Computed values

With r2SCAN, we obtain for Nb_Mo in ordered W0.5Mo0.5O3 (space group P4cc) (1/4 substitution) (remark: doubtful: it includes the strain energy of another functional's geometry) an energy of substitution of -0.58 eV.

With r2SCAN, we obtain for Bi_Ge (site 1 of 4) in ordered Sn0.125Si0.375Ge0.5 (space group P1) (1/16 substitution) an energy of substitution of 1.46 eV.

With PET-MAD-S 1.6 (machine-learned potential), we obtain for K_Ba in BaGe (space group Cmcm) (1/16 substitution) an energy of substitution of 1.06 eV.

Calculations on As_Ge (next to 4 Ge) in Ge2Si (space group Imma) (1/20 substitution) with PW91 (remark: doubtful: it includes the strain energy of another functional's geometry) yield an energy of substitution of 0.59 eV.

Calculations on Se_Te (next to 3 Pt) in PtPdTe4 (space group P-3m1) (1/16 substitution) with PBE (remark: doubtful: it includes the strain energy of another functional's geometry) yield an energy of substitution of 0.10 eV.

With PET-MAD-S 1.6 (machine-learned potential), we obtain for In_Hg (next to 3 S and 1 Se) in Cd2Hg2S3Se (space group R3m) (1/8 substitution) an energy of substitution of -1.12 eV.

With PBEsol, we obtain for Bi_Ta in ordered Ta0.5Nb0.5C (space group P-6m2) (1/8 substitution) an energy of substitution of 6.22 eV.

With PBE+D3(BJ), we obtain for P substituting for S (site 1 of 4) in TaMo3S8 (space group Pmm2) (1 in 16) an energy of substitution of 2.24 eV.